Simulation summary

* CH3CH2I* → CH3CHI* + H* on Mo(110): harmonic transition-state theory on optB88-vdW//rev-vdW-DF2 (remark: the same calculation in rev-vdW-DF2 missed its lab check on barriers; the path may rise further; only an estimate, as no saddle converged; a reactant or product has no intact minimum; further bonds break past the saddle) log10 of the forward rate constant in s⁻¹ at 200 °C 7.9, log10 of the forward rate constant in s⁻¹ at 300 °C 8.5, log10 of the forward rate constant in s⁻¹ at 400 °C 9.0, base-10 logarithm of the reactive sticking coefficient at 300 °C 0.0
* transition state in the aqueous oxidation of the Si-Ge bond of SiH2(GeH3)-GeH3 (a cluster model of SiGe) by peracetic acid with HF, 3 further explicit waters, etchant at 1 mol/L, its parts already together, one-step oxidation; at this point: Si-O forms, Ge-O forms, Si-Ge breaks, O-O breaks and 2 H transfers: B3LYP-D4/C-PCM length of the Si–Ge bond to the leaving group 2.484 Å, imag. freq. (abs. value) 526 cm⁻¹, Si···O distance for the bond being formed 1.857 Å, forming bond–leaving group bond angle 75 deg